When hexagonal CdS (11-20) on rhombohedral SnSb₂Te₄ (0001) is calculated with r²SCAN+rVV10 with HSE06 band edges, the valence band lineup (film measured from the substrate) is -1.63 eV and the conduction band lineup (film measured from the substrate) is 0.34 eV.
When Pd substituting for Co at the type-B CoSi₂(111)/Si(111) interface (1.95×10¹⁴ cm⁻²) is calculated with r²SCAN (remark: the contact is strongly strained; an idealized interface; this method failed its lab check), the relative energy of an interstitial in bulk silicon (main interface site as zero) is 1.09 eV, the relative energy when substituting for Si in the first Si atomic layer (main interface site = 0) is 0.10 eV, the energy for Co-site substitution in the second CoSi₂ atomic layer with respect to the main interfacial site is 0.00 eV and the site energy when replacing cobalt in the interior of CoSi₂, with the main interface site taken as zero is -0.56 eV.
We ran r²SCAN with HSE06 band edges on a Ru₂Si contact to Si (110), with Ir segregation (remark: this method failed its lab check) and found that its electron Schottky barrier is 0.75 eV and its hole Schottky barrier is 0.36 eV.
We ran HSE06 + SOC on Hg0.4375Zn0.1875Mg0.375S/Hg0.125Zn0.875Se on ZnS0.5Te0.5(001) and found that its conduction band lineup (second layer measured from the first layer) is 0.422 eV, its valence band lineup (first layer measured from the second layer) is -0.635 eV, its theoretical bandgap of the first layer is 2.050 eV and its theoretical bandgap of the second layer is 1.837 eV.
When the In₀.₃₁₂₅Ga₀.₆₈₇₅As₀.₃₁₂₅Sb₀.₆₈₇₅/InAsSb (6.25% Sb) interface, pseudomorphic on GaSb(001) is calculated with HSE06 + SOC, the valence band lineup (first layer measured from the second layer) is 0.406 eV and the theoretical bandgap of the second layer is 0.208 eV.
We ran r²SCAN+rVV10 on tetragonal InGaAs₂ (100) [zincblende (110)] on a tetragonal CuInSe₂ (110) substrate and found that its interfacial work of separation is 1.27 J/m^2, its smallest atom-to-atom distance between the two slabs is 2.35 Å and its interface dipole barrier is -0.31 eV.
When As in place of Si at the interface of Ti3SiC2(0001) on 4H-SiC(0001) (3.05×10¹⁴ per cm²) is calculated with r²SCAN (remark: the reference site may not be converged; a lone dopant may differ; an idealized interface; this method failed its lab check on Si and Ge), the difference in dopant formation energy, interface minus bulk 4H-SiC is -1.93 eV, the energy of segregation to the interface from within Ti₃SiC₂ is 2.10 eV and the impurity partitioning energy in Ti₃SiC₂ with respect to bulk 4H-SiC is -4.03 eV.
When an ErSb contact to 3C-SiC (110) is calculated with r²SCAN with HSE06 band edges (remark: this method failed its lab check; 4f levels left out), the electron Schottky barrier is 0.61 eV and the hole Schottky barrier is 1.62 eV.
When an amorphous AlBO₃/4H-SiC gate stack is calculated with dielectric-dependent PBE0 (remark: a learned potential made the glass), the theoretical band-gap energy of the gate insulator is 8.483 eV.
We ran HSE06 on As_Si at the PtSi(001)/Si(001) interface (0.84×10¹⁴ cm⁻²) (remark: a nearly equal site gives another shift; an idealized interface; the same calculation in r2SCAN failed its lab check) and found that its n-type SBH is 0.77 eV and its barrier height for hole injection from the contact is 0.38 eV.
We ran r²SCAN+rVV10 on Fm-3m MgO(100) on Fm-3m Cu(111) (remark: an idealized interface; this method failed its lab check) and found that its reciprocal of the relaxed-ion interface capacitance per unit area is -2.1 m²/F and its excess equivalent oxide thickness Δt_eq with ions relaxed in the field is -0.7 Å.
We ran a dielectric-dependent hybrid + SOC on K0.5Na0.5NbO3/PbSn0.75Ti0.25O3 on KTaO3(001) (remark: this method failed a lab check: barrier for electrons) and found that its conduction band lineup (second layer measured from the first layer) is 0.973 eV.
We ran r²SCAN on a PdSn contact to BAs (110) and found that its interface energy E_int is 1.52 J/m^2.
We ran r²SCAN on an amorphous Si₀.₉La₀.₁O₁.₄₂N₀.₃₅/GaAs gate stack (remark: a learned potential made the glass; this method failed its lab check) and found that its gate insulator density ρ_ins is 2.779 g/cm^3 and its high-frequency dielectric constant of the insulator is 2.592.
We ran a dielectric-dependent hybrid + SOC on the KNb₀.₅Sb₀.₅O₃/KTaO₃ interface, pseudomorphic on K₀.₅Ag₀.₅TaO₃(001) (remark: this method failed a lab check: barrier for electrons) and found that its conduction band lineup (second layer measured from the first layer) is -0.623 eV.
When tetragonal PbTiO₃ (100) on a cubic InSb (110) substrate is calculated with r²SCAN+rVV10, the interfacial work of separation is 0.36 J/m^2, the shortest nearest-neighbour distance across the interface is 2.16 Å and the potential step due to the interface dipole is -0.07 eV.
When a cubic ScPt (110) contact on cubic antiperovskite Ca₃PN (110) is calculated with r²SCAN+rVV10 with HSE06 band edges (remark: this method failed a lab check: a barrier's change between two metals on one substrate), the electron Schottky barrier is 0.69 eV and the hole Schottky barrier is 0.92 eV.
When a Tl contact to In₂AsP (001) is calculated with r²SCAN with HSE06 band edges (remark: this method failed a lab check: a barrier's change between two contacts on one III–V crystal; this method failed a lab check: a barrier's change between two nitrides or other such compounds on Si or Ge), the electron Schottky barrier is 0.19 eV and the hole Schottky barrier is 0.56 eV.
When cubic FeRh (100) on an orthorhombic Rb₂P₃ (111) substrate is calculated with r²SCAN+rVV10, the shortest nearest-neighbour distance across the interface is 2.34 Å and the potential step due to the interface dipole is 2.47 eV.
When perovskite YScO₃ (001) on a hexagonal Co (10-11) substrate, which rearranged is calculated with r²SCAN+rVV10 (remark: an idealized interface; this method failed its lab check), the clamped-ion inverse interface capacitance is -0.4 m²/F and the clamped-ion EOT penalty is -0.1 Å.
We ran HSE06 + SOC on the ZnSTe (75% Te)/CdSSe (93.75% Se) interface, pseudomorphic on GaSb(001) and found that its conduction band lineup (second layer measured from the first layer) is -0.954 eV, its valence band lineup (first layer measured from the second layer) is 0.734 eV, its theoretical bandgap of the first layer is 1.631 eV and its theoretical bandgap of the second layer is 1.412 eV.
When hexagonal Zr₅Ge₃ (10-10) on a tetragonal InGaSb₂ (100) [zincblende (110)] substrate is calculated with r²SCAN+rVV10 (remark: this method failed a lab check: work of separation), the interfacial work of separation is 2.22 J/m^2.
We ran r²SCAN+rVV10 with HSE06 band edges on a fcc Pd (100) contact on tetragonal Cu₂ZnGeS₄ (001) (remark: this method failed a lab check: a barrier's change between two metals on one substrate) and found that its electron Schottky barrier is 0.70 eV and its hole Schottky barrier is 0.96 eV.
We ran r²SCAN with HSE06 band edges on an YIn₃ contact to 3C-SiC (110) (remark: this method failed its lab check) and found that its electron Schottky barrier is 0.76 eV and its hole Schottky barrier is 1.46 eV.